DFT results

PdAu$_2$Sb$_6$ in P$\bar{3}$1m
functional: r²SCAN+rVV10
number of 4d electrons per palladium atom in filled states: 9.3
DOS-weighted average of E − E$_F$ over occupied Pd 4d states: -3.68 eV
number of 5d electrons per gold atom in filled states: 9.5
DOS-weighted average of E − E$_F$ over occupied Au 5d states: -5.55 eV
number of 5s electrons per antimony atom in filled states: 1.8
DOS-weighted average of E − E$_F$ over occupied Sb 5s states: -9.41 eV